Simulation summary

Q: What does N12-SX give for a (11-20) slab of AcNaTe₂ (R-3m, rhombohedral) (slab thickness = 4.7 Å)?
A: The calculated Eg^dir is 3.197 eV.

Task: estimate the HSE06+D3(BJ) result for a 2D slab of Ga₅InS₂Te₄ (Cm, monoclinic) (thickness of 3 layers).
Answer: calculated Eg^dir 1.770 eV and directional harmonic mean hole mass ⟨1/mh*⟩⁻¹ 3.822 mₑ

Q: What does HISS give for a (100) slab of AlGaSe₄Sr (P4/nbm, tetragonal) (slab thickness = 7.7 Å)?
A: The calculated Eg^dir is 3.907 eV.

Q: What does hybrid DFT (HSE06) give for a (100) slab of K₂PdS₂ (Immm, orthorhombic) (slab thickness = 10.8 Å)?
A: The calculated Eg^dir is 1.390 eV.

Task: estimate the HSE06@PBE result for a (101) slab of tetragonal thallium monosulfide (I4/mcm, tetragonal) (slab thickness = 7.7 Å).
Answer: calculated Eg^dir 2.218 eV
In the lab, TlS (TlS II, α-NaFeO2 type, R-3m) shows an optical gap of 1.0 eV (298 K, metastable high-pressure phase, measured at ambient pressure; approximate, ±0.1 eV, optical absorption).

Q: What does HISS give for a (100) slab of lead disulfide (Pnnm, orthorhombic) (slab thickness = 10.8 Å)?
A: The calculated Eg^dir is 1.401 eV.

Task: estimate the hybrid DFT (HSE06) result for a (001) slab of HfO₅Y₂ (Cmcm, orthorhombic) (slab thickness = 16.1 Å).
Answer: calculated Eg^dir 4.341 eV

Task: estimate the HSE06+D3 result for a 2D slab of SbSe₃Si (R-3, rhombohedral) (thickness of 2 layers).
Answer: calculated Eg^dir 1.627 eV and directional harmonic mean hole mass ⟨1/mh*⟩⁻¹ 0.747 mₑ

Task: estimate the DFT-PBEsol result for the (110) surface of Cs2Zn2STe2 (C2/m) (4.1 Å film).
Answer: calculated Eg^dir 2.610 eV

Task: estimate the HISS result for a (100) slab of AuRb₃Sn₄ (Pmmn, orthorhombic) (slab thickness = 14.1 Å).
Answer: calculated Eg^dir 0.953 eV

Q: What does hybrid DFT (HSE06) give for InGa2B2P5 (R3m)?
A: The calculated Eg^dir is 0.860 eV.

Task: estimate the HSEsol result for a (010) slab of Al₂AsGaSb₂ (Cm, monoclinic) (slab thickness = 8.5 Å).
Answer: calculated Eg^dir 1.554 eV

Task: estimate the sX-LDA result for the (10-10) surface of K2Mg2Si2O7 (P-31m) (8.8 Å film).
Answer: calculated Eg^dir 4.725 eV

Q: What does hybrid DFT (HSE06) give for a slab cut parallel to the (010) plane of BeS₂Zn (approximately 12 Å in thickness, {10-10}-oriented in the parent hexagonal frame, tellurium in place of the outermost sulfur)?
A: The calculated Eg^dir is 2.203 eV.

Task: estimate the DFT (r2SCAN) result for B4P2AsSb (R3m).
Answer: calculated Eg^dir 1.804 eV

Task: estimate the hybrid DFT (HSE06) result for the (11-20) surface of RbLi2YCl6 (R-3) (9.7 Å film).
Answer: calculated Eg^dir 5.954 eV